Simulation summary

r2SCAN with semicore states predicts that an O atom (bonded to 1 In, 1 Ga and 2 Zn at 1.83 to 2.12 Å) in amorphous InGaZnO4 generated with a cooling rate of 3 K/ps (defect-free, quenched sample 1) (remark: such values missed their lab check; a learned potential made the glass) has a ¹⁷O C_Q of -2.99 MHz.